Calculated properties

Task: estimate the transition-state theory on rev-vdW-DF2//r2SCAN+rVV10 (no better than guessing on published processes) result for the initial uptake of (2,4-dimethylpentadienyl)(ethylcyclopentadienyl)ruthenium with no inhibitor on H/Si(100)-(2×1) (1 H per dimer atom) vs a-SiO2 (OH density 4.1 nm⁻²) (precursor at 10 Pa) (remark: this method missed its lab check on sticking probabilities; first steps on ideal surfaces, not a film's selectivity; one patch of a glass that a learned potential made; the slab has a lower form; this approach missed its lab check on selectivity; uptake on SiO2 is rough).
Answer: log10 of the uptake rate on H-terminated Si over that on SiO2 (250 °C) -5.7 and log10 of the uptake rate on H-terminated Si over that on SiO2 (350 °C) -5.7